Simulation summary

Task: estimate the r2SCAN+rVV10 result for a gain peak (mostly the antisymmetric deformation of CH3 bonded to Si) in the infrared difference spectrum (after less before, reacting groups only, field normal to the surface, 20 cm-1 line width) of the step SiMe3(NMe2) → SiMe3* + NMe2* on W(110), with half a layer of O in threefold hollows (2×1) (1.1 nm² cell) (remark: such values missed their lab check in r2SCAN+rVV10; the product may have lower forms).
Answer: harmonic vibrational frequency 1448 1/cm

Q: What does r2SCAN+rVV10 give for the etch step *GaCl + *O + HCl(g) → *GaCl-Cl + *O-H (HCl splitting its H-Cl bond; once the site has reacted with 1 HCl) on bare amorphous InGaZnO4 (at a site with one Ga that starts bonded to O at 1.82, O at 1.85, O at 1.87 and Cl at 2.14 Å, 1.16 nm² cell) (remark: not checked against measurements; one patch of a glass that a learned potential made; other bonds change too)?
A: The product energy relative to the separated reactants at the best site found is -1.08 eV.

Task: estimate the HSE06 result for a hydrogen–aluminum defect pair (H_{i}–Al_{Ti}) in rutile TiO2 (charge -1, spin 1/2, about C1 symmetry).
Answer: combined contribution of all aluminum atoms to the net spin magnetisation 0.00 electrons, combined contribution of all hydrogen atoms to the net spin magnetisation 0.00 electrons, combined contribution of all oxygen atoms to the net spin magnetisation 0.05 electrons and combined contribution of all titanium atoms to the net spin magnetisation 0.95 electrons

Q: What does RPBE//r2SCAN+rVV10 give for the etch step (*O)3SiF + HF(g) + H2O(g) → (*O)2SiF2 + *OH + H2O(g) (HF breaking the Si-O back bond, with H2O as the proton's relay) on α-cristobalite SiO2(101) with a surface NH2 density of 4.9 nm⁻² (1.63 nm² cell) (remark: not checked against measurements; the surface is metastable, as it has a lower form)?
A: The E_rxn (non-interacting products minus non-interacting reactants) is 0.42 eV, the reaction energy ΔE at the most favourable site found (isolated reactants to isolated products) is -0.11 eV and the ΔE (separated reactants → adsorbed products) is 0.24 eV.

Q: What does r2SCAN+rVV10 give for vacancy-compensated Mg-doped Pca2₁ Hf0.5Zr0.5O2, Mg on 6.25% of cation sites and vacancies on 3.12% of O sites (clamped to the polar phase's (001) plane at 0% biaxial strain, in its own lowest orientation, one quasi-random Hf15Zr15Mg2O62 cell)?
A: The average effective coordination number of O is 3.4 and the mean bond length around O is 2.129 Å.

Q: What does TASK give for V_O near the m-ZrO2(001)/a-SiO2 interface (4.6 Å into the amorphous SiO2 from interface 2, at a site bonded to 2 Si) (remark: one site in one model; a metastable level in HSE06; not converged with the cell's size; the same calculation in HSE06 missed its lab check)?
A: The Fermi level above the monoclinic ZrO2 VBM at which charge states +2 and +1 have equal formation energy is 2.67 eV.

Q: What does rev-vdW-DF2 give for the transition state for B penetration into the Mo(100) surface (1.3 B atoms/nm², between its most stable site up to 2.15 Å deep and that 2.15 to 4.3 Å deep)?
A: The frozen-host vibration frequency of the boron atom for the softer of its two modes transverse to the path is 537 1/cm and the frequency ν of the stiffer of the two B vibrations perpendicular to the diffusion path, host held fixed is 647 1/cm.

Q: What does r2SCAN give for (101)-twinned MnP-type NiSi with Si replaced by P at the twin boundary (1.98 solute atoms per nm²) (remark: a lower structure may exist)?
A: The smallest distance between an phosphorus atom and any nickel atom is 2.18 Å, the smallest distance between an phosphorus atom and any silicon atom is 2.66 Å, the Bader partial charge on the P solute is -0.36 e and the segregation-induced normal expansion of the grain boundary, relative to the undecorated boundary is -0.01 Å.

Q: What does HSE06 give for a vacancy of Hf in HfZrO4 (Pc) (net spin 1 μB at charge -1 and 0 μB at charge -2) (remark: the host also self-traps holes; such barriers missed their lab check, and real ones can be far lower)?
A: The Marcus hole-capture barrier, q = -2 is 0.02 eV.

Q: What does r2SCAN give for a lithium substitutional on aluminum (LiAl) in sapphire (Al2O3) (net spin 1 μB at charge -1 and 0 μB at charge -2) (remark: less sure for a partly filled level; from an extrapolated curve; such values missed their lab check)?
A: The reorganization energy in charge state -1, from the optimized geometry of charge state -2 is 0.56 eV and the S (q = -1, from the q = -2 geometry) is 6.2.

Q: What does ωB97X-D3(BJ) give for the gas-phase protolysis B(CH3)2(NH2) + NH3 → B(CH3)(NH2)2 + CH4?
A: The d(B-C) for the reacting bond of reactant 1 is 1.58 Å, the Mayer bond order (MBO) of the reactive B–C bond in the first reactant is 1.18, the q_Hirshfeld(B) in the first reactant is 0.18 e, the length of the reacting H–N bond in the second reactant is 1.01 Å and the Mayer bond index for the H-N bond that reacts in the second reactant is 1.00.

Task: estimate the r2SCAN on r2SCAN+rVV10 geometries result for an N atom (in C9H17N2Zr; bonded to 2 C and Zr; one of 2 alike) of the adsorbed product of the step Si-H* + ZrCp(NMe2)3 → Si-Zr(C5H5)(NMe2)2* + HNMe2 on H-terminated Si0.5Ge0.5(100)-(2×1) (one H per dimer atom) (coverage 0.82 per nm²) (remark: one random arrangement of the alloy; the product may have lower forms).
Answer: net Bader charge of the nitrogen atom in the ground state -1.29 e, Bader charge on core-ionised N, counting the hole's positive charge -1.21 e, gain in QTAIM electron population of the adsorbate due to the core hole (exaggerates the charge transfer) 0.21 and difference between the highest and lowest initial-state N 1s shifts of like atoms 0.27 eV

Task: estimate the HSE06 result for La on Hf's site next to interstitial Cu in monoclinic HfO2 (P21/c) (charge +1, spin 1/2, about C1 symmetry, nucleus: O with 1 Cu at 1.91 Å and 3 Hf at 2.13 to 2.20 Å, 1.91 Å from the atom with the most spin).
Answer: principal component of A(¹⁷O) with the smallest absolute value -16.2 MHz, intermediate-magnitude principal value of the ¹⁷O hyperfine tensor -16.3 MHz, oxygen-17 hyperfine interaction tensor eigenvalue farthest from zero -68.4 MHz and core spin-polarisation contribution to A_iso(¹⁷O) 13.9 MHz

Task: estimate the B3LYP-D4/C-PCM result for the scission of the Si–O bond of Si(CH2CH2CF3)(OH)2-OSiH3, a cluster model of a low-κ film or a silane monolayer, by HF together with H3O⁺ in water (3 further explicit waters, etchant at 1 mol/L, its parts already together, associative path) (remark: this method missed its lab check).
Answer: Gibbs free energy rise ΔG (25 °C, between the two barrier-defining points of ωB97M-V) 78.4 kJ mol⁻¹

Task: estimate the DD-PBE0 on HSE06 geometries result for a silicon–beryllium defect pair (SiAl–BeAl) in wurtzite AlN (#186) (charge +1, spin 1/2, about Cs symmetry, nucleus: Si with 4 N at 1.77 to 1.78 Å, part of the defect, 4.97 Å from the atom with the most spin) (remark: the isotropic part lacks core polarization).
Answer: isotropic hyperfine interaction with the ²⁹Si nucleus -0.61 MHz and silicon-29 dipolar hyperfine coupling constant (A∥ − A_iso)/2 -0.35 MHz

Q: What does RPBE//r2SCAN+rVV10 give for the reaction H2O(g) → O(surface) + H2(g) on initially clean ZrN(100) after adsorption of 19.1 O atoms per nm² (0.84 nm² cell) (remark: not checked against measurements; a rebuilt layer, which a real surface needn't reach; the slab may be too thin)?
A: The average reaction energy from zero to this coverage is -0.68 eV.

Q: What does DD-PBE0 on r2SCAN geometries give for an Ni atom inserted into amorphous Zr2Al2O7 (mean over cells' lowest sites) (remark: not checked against measurements; a learned potential made the glass; charge or spin leaves the guest in some cells; an electronic state is unsure)?
A: The E(+/0) - E_VBM is 4.76 eV and the E(0/-) - E_VBM is 4.89 eV.

Q: What does HSE06 give for a vacancy–phosphorus defect pair (VIn–PIn) in zincblende InP (#216) (charge 0, spin 1/2, about Cs symmetry, nucleus: In with 4 P at 2.55 to 2.57 Å, 2.55 Å from the atom with the most spin) (remark: a lower, rearranged state exists; the isotropic part lacks core polarization)?
A: The smallest-magnitude principal component of the indium-115 hyperfine interaction is -98.7 MHz, the principal ¹¹⁵In hyperfine coupling constant of intermediate magnitude is -98.9 MHz and the A(¹¹⁵In) principal value (largest in magnitude) is -104 MHz.

Task: estimate the PBEsol ΔSCF on r2SCAN+rVV10 geometries result for an In atom (in C2H6In; bonded to 2 C, and to 2 O of the surface) of the adsorbed product of the step O-H* + InMe3 → O-InMe2* + CH4 on hydroxylated monoclinic ZrO2(-111), with 2.3 terminal OH, 2.3 bridging OH and 2.3 H2O per nm² (coverage 0.75 per nm²) (remark: its lab check passed, but had no case like this; its calibration, in a metal, may not carry over; the product may have lower forms).
Answer: BE(In 3d5/2) relative to E_vac of the surface prior to adsorption (single-line experimental calibration) 449.37 eV

Task: estimate the PBE0-D3(BJ)//ωB97X-D3(BJ) result for the gas-phase ion-pair formation e⁻ + Ti(CH2Ph)Cl3 → TiCl3⁻ + CH2Ph⁺ + e⁻ (remark: not checked against measurements).
Answer: thermochemical reaction threshold ΔE(0 K) 7.02 eV

Q: What does ωB97M-V/SMD//B3LYP-D4 give for the third intermediate in the aqueous cleavage of the Si-O bond of SiF3-OSn(OH)3 (a cluster model of a silicate of Sn) by OH⁻ (3 further explicit waters, etchant at 1 mol/L, associative path; at this point: adduct)?
A: The WBI of the Si–O bond to the leaving group is 0.48, the partial charge on the central Si from IAO population analysis is 1.95 e and the IAO charge on the leaving O is -0.85 e.

Task: estimate the PBEsol on r2SCAN+rVV10 geometries result for a (0001) slab in vacuum with 6 cation layers cleaved from bulk wurtzite GaN (space group P6_3mc) (2×2 cell, with 1 × (F⁻ added on the positive face and H⁺ added on the negative face) per 35 Å² cell) (remark: not checked against measurements; the relaxation didn't fully converge; unsure, as the film's gap is nearly or fully closed in r2SCAN+rVV10; without spin, though a triplet is lower in r2SCAN+rVV10; it may have no barrier to the lower form; sensitive to the arrangement of H; only metastable).
Answer: E_vac at the face with positive polarisation charge referenced to E_vac at the face with negative polarisation charge -0.49 eV

Task: estimate the rev-vdW-DF2 result for the reaction SiH3Cl* → SiH3* + Cl* on Si-terminated TaSi2(10-12) precovered with 9.2 Cl per nm² (1.53 nm² cell) (remark: this method missed its lab check on clean surfaces' barriers; the layer has a lower arrangement that the search missed; the barrier may be too high, as the path starts above the reactants' lowest state; the surface itself rearranges; counts from the reactant's rearranged layer; the top may be too high, as its layer is in a higher form than the reactant's; may include a further rebuilding of the surface; the layer is metastable).
Answer: transition-state energy referenced to the vapor-phase reactant 2.59 eV

Q: What does PBE0-D3(BJ)//ωB97X-D3(BJ) give for the encounter complex in the gas-phase protolytic reaction of Ga(CH3O)2(CH3) with CH3OH yielding Ga(CH3O)3 and CH4 (singlet) (remark: not checked against measurements)?
A: The 298 K enthalpy referenced to the isolated reactants is -63.2 kJ mol⁻¹.

Task: estimate the detailed balance with unit sticking on r2SCAN+rVV10//rev-vdW-DF2 result for CH3CH(CH3)NH2 on η2-CuAl(001), Al/Cu termination, axes chosen so that b < c < a (remark: the same calculation in rev-vdW-DF2 missed its lab check on binding energies).
Answer: log10 of the rate constant for desorption in s⁻¹ at 200 °C 1.4, log10 of the rate constant for desorption in s⁻¹ at 300 °C 4.1 and log10 of the rate constant for desorption in s⁻¹ at 400 °C 5.9

Task: estimate the optB88-vdW//rev-vdW-DF2 result for the reaction Mo(NH2)I4* → Mo(NH)I4* + H* on Mo/N-terminated β-Mo2N(001) (remark: the same calculation in rev-vdW-DF2 missed its lab check; close to its periodic image, so may depend on the cell's size).
Answer: E_TS − E_IS, with the adsorbed reactant as initial state 1.36 eV

Q: What does TASK give for a Ga vacancy near the interface of Si3N4 on the polar faces of Al0.25Ga0.75N (5.8 Å into the Al0.25Ga0.75N from interface 1, the metal face, (0001), of Al0.25Ga0.75N against Si3N4, at a site bonded to 4 N) (remark: one site in one model; the defect moves or rebonds away from this site; the same calculation in HSE06 missed its lab check)?
A: The spacing of the (q/q−1) and (q+1/q) charge transition levels, U_eff = ε(q/q−1) − ε(q+1/q), at q = +3 is 0.77 eV.

Task: estimate the G0W0@ωB97X-D3(BJ)//ωB97X-D3(BJ) result for gaseous Nb(OEt)4 (name: tetraethoxoniobium) (remark: not checked against measurements).
Answer: binding energy of occupied level 13, counted from the highest, with levels of like energy grouped 14.5 eV, binding energy of occupied level 14, counted from the highest, with levels of like energy grouped 15.3 eV, binding energy of occupied level 15, counted from the highest, with levels of like energy grouped 15.8 eV, binding energy of occupied level 16, counted from the highest, with levels of like energy grouped 16.0 eV, binding energy of occupied level 17, counted from the highest, with levels of like energy grouped 16.1 eV and binding energy of occupied level 18, counted from the highest, with levels of like energy grouped 20.0 eV

Q: What does HSE06 on r2SCAN geometries give for an O atom (bonded to 1 In and 3 Zn; 3.18 Å from the defect) at an O vacancy (charge +2; the missing O was bonded to 2 In and 1 Zn; nearest metals In at 2.1 Å, Zn at 2.2 Å, In at 2.3 Å, Zn at 2.6 Å and Zn at 3.2 Å) in amorphous indium zinc oxide with an atomic In:Zn ratio of 1:2 (remark: such values missed their lab check; a learned potential made the glass)?
A: The ¹⁷O QCC (C_Q) is 2.30 MHz.

Task: estimate the HSE06 + transition-state theory with a kT/h prefactor result for a Si₂Ge-back-bonded Ge dangling bond near the interface of SiO2 with strain-free Si0.5Ge0.5(001) (0.5 Å into the Si0.5Ge0.5 from interface 2, total charge 0, reaction: Ge-H + H2O → Ge-OH + H2) (remark: one path at one site in one model; the products have a lower arrangement; not checked against measurements).
Answer: common logarithm of the zero-point-corrected back-reaction rate in s⁻¹ at 125 °C -0.3 and common logarithm of the zero-point-corrected back-reaction rate in s⁻¹ at 400 °C 5.3

Q: What does r2SCAN give for an In atom (with a share of the trapped electrons; neighbours O at 2.16, 2.24, 2.28, 2.31 and 2.34 Å; nearest metal In at 3.15 Å; 1.87 Å from the defect) at an O vacancy (charge 0; the missing O was bonded to 4 In; nearest metals In at 1.8 Å, In at 1.9 Å, In at 1.9 Å, In at 3.6 Å and In at 3.7 Å) in amorphous indium gallium zinc oxide with an atomic ratio of In:Ga:Zn = 5:1:3 (remark: a learned potential made the glass)?
A: The change in s-orbital occupation in the atomic sphere relative to the same atom in the defect-free structure is 0.06.

Q: What does r2SCAN give for the Si adatom on WSi2(112) (C11b phase, Si-terminated) (top atoms shifted to the lowest form found in the cut's own cell) (remark: not checked against measurements; this form of the face wouldn't be stable in equilibrium)?
A: The Vineyard prefactor for hopping along [11-1] is 3.9 THz and the magnitude of the imaginary phonon frequency at the diffusion saddle point, along [11-1] is 4.0 THz.